When a (010)-oriented monoclinic Ir6 Ni2 Rh3 W5 surface (space group Pm, monoclinic) (NM calculation) is calculated with DFT (r2SCAN), the surface energy per unit area is 2.74 J m-2.
When monoclinic Ba1 Ir2 S4 (space group P2_1/m, monoclinic) is calculated with hybrid DFT (HSE06), the calculated VBM–CBM gap is 2.19 eV.
When monoclinic La23 O48 Ru1 (space group Pm, monoclinic) is calculated with hybrid DFT (HSE06), the calculated VBM–CBM gap is 2.79 eV.
When Sc2S3 (space group P21/m) is calculated with r²SCAN+rVV10, the bulk modulus K is 68 GPa.
When substitutional Si on the P site in monoclinic Ag1 In1 O7 P2 (space group P2_1/c, monoclinic) is calculated with the study of a defect (r²SCAN, against HSE06's band edges, with one trapped carrier's self-interaction removed), the formation energy of the defect with the Fermi level at mid-gap, under growth conditions that favour it is 0.86 eV.
When monoclinic Al2 Ge1 O5 (space group Cc, monoclinic) is calculated with hybrid DFT (HSE06), the net spin moment is 0.00 Bohr magnetons per atom.
When tetragonal Fe4 P2 Y1 (space group P4_2/mnm, tetragonal) is calculated with DFT (r2SCAN), the volume per atom is 13.9 A^3/atom.
We ran DFT (r2SCAN) on trigonal C1 In2 Nb2 (space group P-3m1, trigonal) and found that its volume per atom is 17.5 A^3/atom.
When orthorhombic Ag3 As1 S4 (space group Pmn2_1, orthorhombic) is calculated with r²SCANh, the formation energy is -0.18 eV atom⁻¹.
We ran DFT (r2SCAN) on monoclinic Ga7 Ir3 Nb20 (space group Pm, monoclinic) and found that its D_calc is 9.68 g/cm3, its energy above the lowest-energy combination of other phases is 43 meV per atom, its cohesive energy is 6.08 eV atom⁻¹ and its total density of states (TDOS) at E_F is 0.82 per eV per atom.
We ran DFT (r2SCAN) on hexagonal Cr1 N2 V1 (space group P6_3/mmc, hexagonal) and found that its bulk modulus K is 296 GPa.
We ran r²SCAN+rVV10 on Na2Mg4GaAlTe8 (space group P1) and found that its shear modulus is 9 GPa and its Young modulus is 26 GPa.